## Pca2_1 HfO2:(La,Ce) with 12.5% La and 6.25% Ce on the cation sublattice and 3.12% charge-compensating V_O on the O sublattice, σ = 0, Hf26La4Ce2O62 SQS (one configuration), monodomain, direction 1 = longest axis, direction 3 = +P defined from the fluorite structure
r2SCAN meta-GGA results
remark: not checked against measurements; the polar phase is strongly distorted
piezoelectric constant e33: -0.77 C/m²
piezoelectric constant e31: -1.22 C/m²
piezoelectric constant e32: -0.91 C/m²
piezoelectric constant e15: 0.07 C/m²
piezoelectric constant e24: 0.46 C/m²

## Ge-doped polar orthorhombic Hf0.5Zr0.5O2 (Pca2₁) with Ge on 6.25% of cation sites, σ = 0, Hf15Zr15Ge2O64 SQS (one configuration), monodomain, direction 1 = longest axis, direction 3 = +P defined from the fluorite structure
DFT-LDA results
remark: not checked against measurements
piezoelectric constant e33: -1.75 C/m²
piezoelectric constant e31: -1.84 C/m²
piezoelectric constant e32: -1.72 C/m²
piezoelectric constant e15: -0.30 C/m²
piezoelectric constant e24: 0.90 C/m²

## polar orthorhombic (Pca21) Hf0.5Zr0.5O2 with N on 9.38% of the anion sites and compensating vacancies on 4.69% of the O sites, stress-free, one quasi-random Hf16Zr16O55N6 cell, single domain, axis 1 the long one and 3 along the polarization as counted from fluorite
DFT-LDA results
remark: not checked against measurements; the polar phase is strongly distorted; a more distorted form of the stress-free polar phase is lower
piezoelectric constant e33: -0.69 C/m²
piezoelectric constant e31: 0.59 C/m²
piezoelectric constant e32: -0.83 C/m²
piezoelectric constant e15: 0.17 C/m²
piezoelectric constant e24: 0.75 C/m²

## polar orthorhombic (Pca21) Hf0.5Zr0.5O2 with uncompensated vacancies on 1.56% of the O sites, (001) film at -2% biaxial strain, one quasi-random Hf16Zr16O63 cell, single domain, axis 1 the long one and 3 along the polarization as counted from fluorite
DFT (PBEsol) results
remark: not checked against measurements
piezoelectric constant e33: -1.02 C/m²
piezoelectric constant e31: -0.82 C/m²
piezoelectric constant e32: -1.61 C/m²
piezoelectric constant e15: -0.03 C/m²
piezoelectric constant e24: 0.86 C/m²

## wurtzite ZnO with 4.17% Li and 4.17% B on the cation sublattice, zero pressure, one Zn44Li2B2O48 SQS, single-domain state
r2SCAN meta-GGA results
remark: not checked against measurements
piezoelectric constant e33: 1.21 C/m²
piezoelectric constant e31: -0.61 C/m²
piezoelectric constant e15: -0.48 C/m²
piezoelectric constant e31,f of a clamped film: -1.19 C/m²

## wurtzite AlN with Mg on 12.5% of the cation sites and W on 4.17% of the cation sites, stress-free, one quasi-random Al40Mg6W2N48 cell, single domain
DFT-LDA results
remark: not checked against measurements
piezoelectric constant e33: 2.06 C/m²
piezoelectric constant e31: -0.67 C/m²
piezoelectric constant e15: -0.32 C/m²
piezoelectric constant e31,f of a clamped film: -1.53 C/m²

## Lu-doped wurtzite GaN with Lu on 16.7% of cation sites, zero pressure, one Ga40Lu8N48 SQS, single-domain state
DFT (PBEsol) results
remark: not checked against measurements
piezoelectric constant e33: 1.21 C/m²
piezoelectric constant e31: -0.50 C/m²
piezoelectric constant e15: -0.29 C/m²
piezoelectric constant e31,f of a clamped film: -0.97 C/m²

## polar o-ZrO2 co-doped with cation-site La (6.25%) and anion-site F (3.12%), σ = 0, Zr30La2O62F2 SQS (one configuration), monodomain, direction 1 = longest axis, direction 3 = +P defined from the fluorite structure
HSE06 hybrid DFT results
remark: not checked against measurements
piezoelectric constant e33: -1.42 C/m²
piezoelectric constant e31: -2.13 C/m²
piezoelectric constant e32: -1.61 C/m²
piezoelectric constant e15: -0.36 C/m²
piezoelectric constant e24: 0.69 C/m²

## polar orthorhombic (Pca21) Hf0.5Zr0.5O2 with Sc on 6.25% of the cation sites and compensating vacancies on 1.56% of the O sites, stress-free, one quasi-random Hf15Zr15Sc2O63 cell, single domain, axis 1 the long one and 3 along the polarization as counted from fluorite
DFT (PBEsol) results
remark: not checked against measurements
piezoelectric constant e33: -1.26 C/m²
piezoelectric constant e31: -1.29 C/m²
piezoelectric constant e32: -1.45 C/m²
piezoelectric constant e15: -0.20 C/m²
piezoelectric constant e24: 0.70 C/m²

## wurtzite AlN with 4.17% Zn and 4.17% Hf on the cation sublattice, zero pressure, one Al44Zn2Hf2N48 SQS, single-domain state
r2SCAN meta-GGA results
remark: not checked against measurements
piezoelectric constant e33: 1.58 C/m²
piezoelectric constant e31: -0.59 C/m²
piezoelectric constant e15: -0.30 C/m²
piezoelectric constant e31,f of a clamped film: -1.09 C/m²

## wurtzite AlN with 8.33% Ga and 8.33% Y on the cation sublattice, zero pressure, one Al40Ga4Y4N48 SQS, single-domain state
DFT-LDA results
remark: not checked against measurements
piezoelectric constant e33: 1.70 C/m²
piezoelectric constant e31: -0.66 C/m²
piezoelectric constant e15: -0.41 C/m²
piezoelectric constant e31,f of a clamped film: -1.28 C/m²

## polar orthorhombic HfO2 (space group Pca2_1) with 12.5% of the cations replaced by Ga and 12.5% by Nb, σ = 0, Hf24Ga4Nb4O64 SQS (one configuration), monodomain, direction 1 = longest axis, direction 3 = +P defined from the fluorite structure
DFT-LDA results
remark: not checked against measurements; functionals disagree widely
piezoelectric constant e33: -1.72 C/m²

## polar o-Hf0.5Zr0.5O2 co-doped with cation-site Ta (6.25%) and anion-site N (3.12%), σ = 0, Hf15Zr15Ta2O62N2 SQS (one configuration), monodomain, direction 1 = longest axis, direction 3 = +P defined from the fluorite structure
DFT-LDA results
remark: not checked against measurements
piezoelectric constant e33: -1.48 C/m²
piezoelectric constant e31: -1.32 C/m²
piezoelectric constant e32: -1.51 C/m²
piezoelectric constant e15: -0.23 C/m²
piezoelectric constant e24: 0.76 C/m²

## w-AlN, (0001) film, equibiaxial in-plane strain +2%, uniformly polarized single domain
DFT (PBEsol) results
remark: not checked against measurements
piezoelectric constant e33: 2.00 C/m²
piezoelectric constant e31: -0.54 C/m²
piezoelectric constant e15: -0.21 C/m²
piezoelectric constant e31,f of a clamped film: -1.25 C/m²

## polar o-ZrO2 co-doped with cation-site Y (12.5%) and anion-site F (6.25%), σ = 0, Zr28Y4O60F4 SQS (one configuration), monodomain, direction 1 = longest axis, direction 3 = +P defined from the fluorite structure
r2SCAN+rVV10 results
remark: not checked against measurements
piezoelectric constant e33: -1.37 C/m²
piezoelectric constant e31: -1.27 C/m²
piezoelectric constant e32: -1.49 C/m²
piezoelectric constant e15: -0.17 C/m²
piezoelectric constant e24: 0.66 C/m²

## Ce-doped polar orthorhombic HfO2 (Pca2₁) with Ce on 6.25% of cation sites, single-domain (001) epitaxial film at 0% in-plane biaxial strain, single Hf30Ce2O64 SQS, 1 ∥ long axis, 3 ∥ polarization defined relative to the fluorite phase
r2SCAN meta-GGA results
remark: not checked against measurements
piezoelectric constant e33: -1.35 C/m²
piezoelectric constant e31: -1.81 C/m²
piezoelectric constant e32: -1.47 C/m²
piezoelectric constant e15: -0.26 C/m²
piezoelectric constant e24: 0.62 C/m²